Calculated properties

non-crystalline In–Ga–Zn oxide with [In]:[Ga]:[Zn] = 1:2:1, Zn atom (bonded to 5 O at 1.96 to 2.17 Å), quenched structure 8, no defects by HSE06 on r2SCAN geometries (remark: such values missed their lab check; a learned potential made the glass) → quadrupole coupling C_Q of ⁶⁷Zn -17.9 MHz
Ga-Zn-O in the amorphous phase (Ga:Zn at. ratio 2:1), Zn atom (bonded to 4 O and 1 H; to 4 O without the defect; 2.10 Å from the defect) at interstitial H (charge -1; as H on metal; nearest metals Ga at 1.6 Å, Zn at 2.1 Å, Zn at 2.8 Å, Ga at 2.9 Å and Zn at 3.5 Å) by LAK on r2SCAN geometries (remark: such values missed their lab check; a learned potential made the glass; usually not the lowest form at this charge; includes a lasting rearrangement of the glass) → quadrupole coupling C_Q of ⁶⁷Zn 39.4 MHz